Calculated properties

According to r2SCAN+D3(BJ), C₂Cl₄Lu₃Sc (Pm) (remark: doubtful) has a conduction-band effective mass of 0.54 m0.

At the MS-PBEl level, BaGeSr (F4̄3m) shows a conduction-band effective mass of 1.02 m0.